crystal & space group & theory & remark & volume [Å³ per atom] \\
\hline
orthorhombic MgMn$_{2}$O$_{3}$ & Immm, no. 71 & HSE06 & not the ground state & 10.5 \\